(-201)-oriented freestanding β-Ga2O3 (C2/m) film 6 cation layers thick, Miller indices referred to a 12.2 × 3.0 × 5.8 Å cell, 2×1 surface cell, 2 H2O adsorbed per 45 Å² cell on each surface; LDA on r²SCAN+rVV10 geometries (remark: not checked against measurements); energy relative to the bulk β (C2/m) phase and free H2O at 0 K: -20.1 meV per cation